Calculated properties

ordered Mg0.4Zn0.6Te [No. 119] (uniaxial strain ε = +0.75% along [110]) was studied in DFT-r2SCAN, where its ε(0) equals 9. Within DFT-r2SCAN, SrBi2HfO6 [R3] (at 4 GPa) is found to have an ε(0) of 36. RbAsF4 [No. 5] was studied in DFT-r2SCAN, where its ε(0) equals 6. SrTiCl6 [R-3m] was studied in DFT-r2SCAN, where its ε(0) equals 6.